First-principles data

1. tetragonal TaMnPd2 in No. 139: r2SCAN (remark: not the ground state) magnetic moment 0.79 μB/atom
2. orthorhombic CoMnO2F2 in No. 65, on the lattice of CrMnO2F2: rVV10 magnetic moment 1.00 μB/atom